Simulation summary

the gas-phase reaction Al(N(CH3)2)2F → Al(N(CH3)2)F + N(CH3)2 was studied in optB88-vdW//PBE0-D3(BJ) (remark: not checked against measurements), where its reaction enthalpy at 298 K equals 354.6 kJ mol⁻¹.
Within HSE06 at r2SCAN's lattice, C on O's site in α-quartz SiO2 in P3221 (charge 0, C1 symmetry) is found to have an interatomic distance d_C–Si from the defect C, averaged over 2 adjacent Si atoms of 1.791 Å.
Within r2SCAN ΔSCF, an O atom (bonded to 1 Al at 1.87 Å and 2 Hf at 2.10 to 2.11 Å; bonded to the added Al; 2.0 Å into the amorphous HfO2 from the electrode's outer plane) at Al on Ti's site (in the electrode's outer plane) in a stack of amorphous HfO2 layer between (001)-oriented Ti3AlC electrodes (remark: atoms' shifts narrowly missed their lab check; one small model of the interface; the stack's own moments are left out; the shift's zero is unsure by a few tenths of an eV) is found to have an O 1s core-level shift (CLS) referenced to the average binding energy 3 to 5.5 Å from the metal in amorphous HfO2 with the defect absent of -0.01 eV.
gaseous Zn(NEtMe) (name: (ethylmethylamido)zinc) was studied in binary-encounter-Bethe (BEB) theory on Hartree-Fock orbitals with an ωB97M-V threshold (remark: not checked against measurements), where its total electron-impact ionization cross section Q_ion(8 eV) equals 0.106 Å², its total electron-impact ionization cross section Q_ion(10 eV) equals 0.716 Å², its total electron-impact ionization cross section Q_ion(12 eV) equals 1.37 Å², its total electron-impact ionization cross section Q_ion(15 eV) equals 2.64 Å², its total electron-impact ionization cross section Q_ion(20 eV) equals 5.38 Å² and its total electron-impact ionization cross section Q_ion(30 eV) equals 9.40 Å².
Within RPBE//r2SCAN+rVV10, the etch step F2(g) → F (on a further Si) + F (on the site's neighbour Si and the site's own Sn), with the surface's Si-Sn (the named bond) parted (the first reaction of F2 near the Sn-Si back bond of (*Si)2SnF2; once the site has reacted with 1 F2; Sn in place of the reacting Si atom) on Si(100)(2×1) with two F atoms per dimer (one on each Si) (1.18 nm² cell) (remark: not checked against measurements) is found to have a pre-reaction adsorption energy (negative = favorable) of 0.21 eV and a reaction energy from separated reactants to product of -5.04 eV.
Within r2SCAN+rVV10//rev-vdW-DF2, the reaction Mo((CH3)3CN)* → Mo(CH3C(CH2)(CH3)N)* + H* on Mo(111) (remark: the same calculation in rev-vdW-DF2 missed its lab check) is found to have an energy barrier for the surface reaction from the adsorbed initial state of 0.87 eV.
Within r2SCAN + Boltzmann transport with a constant relaxation time, Ta5As4 in I4/m (r2SCAN structure) (remark: this method missed its lab check on Hall coefficients for a constant mean free path; so anisotropic that a polycrystal's value can lie far from the mean) is found to have an ordinary RH at 295 K (H ∥ a, low-field limit, negative if electron-like) of 0.586 ×10⁻¹⁰ m³/C, an ordinary part of the weak-field Hall coefficient at 295 K for H//c (RH < 0 if electron-like) of -36.9 ×10⁻¹⁰ m³/C and a 295 K ordinary Hall coeff. (low field, avg. over directions, − for electrons, + for holes) of -11.9 ×10⁻¹⁰ m³/C.
Within r²SCAN, a fluorine-for-oxygen substitution (F_O) in α-Al2O3 in R-3c (in its lowest form at each charge) (remark: not checked against measurements) is found to have a lowest principal value of the elastic dipole tensor for q = +1, EF = E_VBM (positive = expansive) of -2.0 eV, an elastic dipole P_mid (intermediate eigenvalue, positive for outward expansion of the crystal), charge +1, EF = VBM of 1.3 eV and a largest elastic dipole eigenvalue at charge +1, Fermi energy at the valence-band maximum (positive if the lattice expands) of 8.3 eV.
Within r²SCAN, an O atom (bonded to 3 In and 1 Ga; 2.92 Å from the defect) at interstitial H (charge -1; as a hydroxyl; nearest metals Zn at 2.4 Å, Zn at 2.5 Å, Zn at 2.6 Å, In at 2.6 Å and Ga at 2.8 Å) in amorphous-phase InGaZnO4 (remark: such values missed their lab check; a learned potential made the glass; it may ionize in a larger cell; metals trap two of the electrons, and in HSE06 such forms are almost never as stable as charge +1) is found to have a C_Q (e²qQ/h) of ¹⁷O of 1.86 MHz and a quadrupole asymmetry parameter η of 0.32.
Ag on C's site in 3C-SiC in F-43m (charge +3) was studied in HSE (remark: from a small supercell, whose images affect the defect strongly), where its interatomic separation r(Ag-Si) for the 4 Si atoms closest to Ag equals 2.31 Å and its Ag–Si stretching force constant for the 4 nearest Si neighbors equals 10.5 eV/Å².
A Zn atom (bonded to 4 O; 3.98 Å from the defect) at an O vacancy (charge +2; the missing O was bonded to 3 In and 1 Zn; nearest metals In at 2.1 Å, In at 2.2 Å, Zn at 2.3 Å, In at 2.7 Å and Zn at 3.2 Å) in indium zinc oxide (amorphous, 2 In per 1 Zn) was studied in r²SCAN (remark: not checked against measurements; a learned potential made the glass; includes a lasting rearrangement of the glass; without the cell's charged background, about 0.2 eV higher per unit of positive charge; with the core hole its sign may differ), where its initial-state Zn 1s core-level binding energy shift relative to the Zn average in the defect-free film equals -0.01 eV and its initial-state chemical shift of the Zn 1s XPS binding energy from the same atom's defect-free value equals 0.08 eV.
Within LDA, Sc-doped wurtzite AlN with Sc on 25% of cation sites ((0001) film at +3% biaxial strain, one quasi-random Al36Sc12N48 cell, uniform polarization reversal through the layered hexagonal structure) (remark: not checked against measurements) is found to have a ΔEsw (switching barrier) of 60.3 meV per formula unit and a reaction energy of polarization switching, E_final − E_initial, without dopant rearrangement of 2.9 meV per formula unit.
The nitrogen interstitial (N_i) in HfZrO4 in P-1 (an ordered alloy) was studied in DD-RSH-CAM (remark: a lower state may be missing; a further charge may be stable; this method missed its lab check), where its most positive stable charge state equals 3 e.
Within PBEsol on r2SCAN geometries, the model's only O atom bonded to three W and two Hf in the amorphous HfO2 in a stack of amorphous HfO2 between W(110) electrodes (remark: atoms' shifts narrowly missed their lab check; one small model of the interface; the stack has a lower, rebuilt form; the shift's zero is unsure by a few tenths of an eV) is found to have an initial-state O 1s binding-energy shift (relative to the mean line 3 to 5.5 Å from the metal in the amorphous HfO2) of 1.33 eV.
Within RPBE, purple gold (AuAl2) (remark: not checked against measurements) is found to have a ρ₀λ product (constant mean free path approximation) of 10.3 ×10⁻¹⁶ Ω m².
Ti2Rh6B in Fm-3m (r2SCAN structure) was studied in r2SCAN + Boltzmann transport with a constant mean free path (remark: this method missed its lab check; the bands' parts of the mean Hall coefficient nearly cancel, so unequal scattering could change even its sign), where its nH(295 K) from the magnitude of the mean Hall coefficient equals 39.2 ×10²² cm⁻³ and its Hall mobility per nm of mean free path at 295 K equals 0.146 cm² V⁻¹ s⁻¹.
Within HSE06 on r2SCAN geometries, the I2 stacking fault on (0001) in a random wurtzite Al0.833Sc0.167N alloy (without segregation) (remark: the same calculation in r2SCAN missed its lab check) is found to have a fault energy of 357 mJ/m².
Within PBEsol + Boltzmann transport with a constant mean free path, Ba3Ge5 in Cmcm (r2SCAN structure, axes b < a < c) (remark: the same calculation in r2SCAN missed its lab check; a component's sign depends on the scattering that is assumed) is found to have an ordinary RH at 295 K (H ∥ a, low-field limit, negative if electron-like) of 2.75 ×10⁻¹⁰ m³/C, an ordinary RH at 295 K (H ∥ b, low-field limit, negative if electron-like) of 4.47 ×10⁻¹⁰ m³/C, an ordinary part of the weak-field Hall coefficient at 295 K for H//c (RH < 0 if electron-like) of 0.763 ×10⁻¹⁰ m³/C and a 295 K ordinary Hall coeff. (low field, avg. over directions, − for electrons, + for holes) of 2.66 ×10⁻¹⁰ m³/C.
Within rev-vdW-DF2, the reaction Rh(CH3C(O)CHC(CH2)O)(CO)2* → Rh(CO)2* + CH3C(O)CHC(CH2)O* on Rh(211) (remark: this method missed its lab check; an earlier saddle may be higher) is found to have an energy barrier for the surface reaction from the adsorbed initial state of 0.62 eV.
Within PBE0-D3(BJ)//ωB97X-D3(BJ), the protonolysis reaction SiHCl3(g) + (CH3)2NNH2(g) → SiHCl2NHN(CH3)2(g) + HCl(g) is found to have an enthalpy of reaction at 298 K of 16.4 kJ mol⁻¹.
Within PBE0-D3(BJ)//ωB97X-D3(BJ), the gas-phase ion-pair dissociation e⁻ + WHCl3 → WCl3⁺ + H⁻ + e⁻ (remark: not checked against measurements; a ground state's spin is unsure) is found to have a thermodynamic threshold energy at 0 K of 10.37 eV.
the gas-phase reaction PtCl3 → PtCl2 + Cl was studied in PBE0-D3(BJ), where its reactant Pt-Cl distance to the leaving group equals 2.189 Å, its summed Wiberg-Mayer bond order to the departing ligand equals 0.74, its relaxed force constant (1/compliance constant) of the scissile bond equals 286 N/m, its atoms-in-molecules (AIM) charge on the leaving ligand in the reactant equals -0.31 e and its De to unrelaxed fragments equals 312 kJ mol⁻¹.
the gas-phase reaction Zr(NMe2)3(OEt) → Zr(NMe2)3(OH) + C2H4 was studied in PBE0-D3(BJ) (remark: not checked against measurements), where its enthalpy of activation at 298 K (one step) equals 272.4 kJ mol⁻¹ and its one-step activation entropy at 298 K and 1 bar equals -5 J/(mol K).
gaseous GeH3(SiMe3) (name: (trimethylsilyl)germane) was studied in PBE0-D3(BJ)//ωB97X-D3(BJ) (remark: not checked against measurements), where its ionization energy (adiabatic) equals 8.33 eV.
Si2H6 adsorbed on Si-terminated tetragonal MoSi2(112) precovered with 7.3 O per nm² (1.24 nm² cell) was studied in optB88-vdW//rev-vdW-DF2 (remark: the same calculation in rev-vdW-DF2 missed its lab check on clean surfaces; the surface itself rearranges; the layer rearranges into a lower form than its reference; may include a further rebuilding of the surface), where its adsorption energy, with more negative values meaning stronger binding equals -0.60 eV and its coverage-induced change in adsorption energy from the clean surface (positive if weaker) equals -0.13 eV.
Ba-substituted perovskite SrTiO3 (3 Ba on Sr sites per 4 formula units) (lowest arrangement found, (001) film at +3% biaxial strain, space group Pmm2, pseudocubic axes a ≤ b, single domain at 0 K and fixed strain) was studied in GGA-PBEsol (remark: the same calculation in r2SCAN+rVV10 missed its lab check; for one orientation of the dopants; the cell is polar, so this may be a frozen ferroelectric's response; omits the quantum motion that keeps real SrTiO3 non-polar), where its effective out-of-plane k value over ±1 MV/cm equals 70.5, its P_ind normal to the film (E = 1 MV/cm) equals 6.15 μC/cm² and its out-of-plane Wst at 1 MV/cm equals 3.01 J/cm³.
A nitrogen–aluminum divacancy (V_N–V_Al) in AlN (charge +3, spin 3/2, about Cs symmetry, nucleus: Al with 4 N at 1.87 to 1.88 Å, 1.88 Å from the atom with the most spin, mean of 2 alike) was studied in PBEsol on HSE06 geometries (remark: a state with opposed spins is lower; the ground state is unsure; the isotropic part lacks core polarization), where its a_iso(²⁷Al) equals -8.61 MHz and its b(²⁷Al) = (A∥ − A_iso)/2 equals 0.41 MHz.
Within r2SCAN+rVV10, the reaction O-[C3H9Si]* + MoCl5 → O-MoCl4* + [C3H9Si]Cl at a full inhibitor layer of (dimethylamino)trimethylsilane (bound by SiMe3(NMe2) + H* → SiC3H9* + C2H7N; 3.9 per nm²) on amorphous Ta2O5 with 4.7 OH/nm² (1.27 nm² cell) (remark: an unconfirmed saddle; one patch of a glass that a learned potential made; other bonds change too; the slab has a lower form) is found to have a transition-state Bader charge of the reacting O atom of -1.09 e, a transition-state Bader charge of the reacting Si atom of 2.94 e, a transition-state Bader charge of the reacting Mo atom of 2.22 e and a transition-state Bader charge of the reacting Cl atom of -0.64 e.
Within r2SCAN+rVV10 with HSE06 band edges, a magnesium-for-tungsten substitution (Mg_W) in 2H-WS2 (in the growth that favours it most, with chemical potentials relative to the elements of -3.38 eV for Mg and -2.71 eV for W) (remark: an unsure finite-size correction; not checked against measurements) is found to have a formation energy E_f of the defect with charge -3 for a Fermi level at the top of the valence band of 6.78 eV.
An I atom (bonded to 3 Ir of the surface; accepting an H bond from O) of reacted HI (split into I (on Ir) and H (on O)) on (111) surface of iridium with 25% of its fcc hollows occupied by oxygen in a 2×2 superstructure (coverage 0.98 per nm²) was studied in PBEsol ΔSCF on r2SCAN+rVV10 geometries (remark: not checked against measurements; other products may be lower), where its chemical shift of the iodine 3d5/2 binding energy relative to iodine bonded to hydrogen in HI vapour, corrected by adding the work function of the adsorbate-free surface equals -2.03 eV.
the aqueous cleavage of the Si-N bond of SiH2(NH2)-NHSiH3 (a cluster model of hydrogen-rich nitride or polysilazane) by water (3 further explicit waters, in pure water, associative path) was studied in LC-ωPBE-D3(BJ)/SMD//B3LYP-D4 (remark: this method missed its lab check; the change with temperature is unreliable; ωB97M-V's Si-N barriers are far below those from measured etch rates), where its per-bond log10 TST rate (rate in s⁻¹) in water alone at T = 80 °C equals -0.2 and its per-bond log10 TST rate (rate in s⁻¹) in water alone at T = 160 °C equals 0.7.
CH2* → CH* + H* on the Si-terminated C54-TiSi2(111) surface was studied in harmonic transition-state theory on rev-vdW-DF2 (remark: this method missed its lab check on barriers), where its log₁₀ of the forward rate constant kf (s⁻¹) at 200 °C equals 7.4, its log₁₀ of the forward rate constant kf (s⁻¹) at 300 °C equals 8.4, its log₁₀ of the forward rate constant kf (s⁻¹) at 400 °C equals 9.1 and its log₁₀(k_−1/s⁻¹), reverse step, per site with θ = 1 for each reacting adsorbate, T = 300 °C equals 7.2.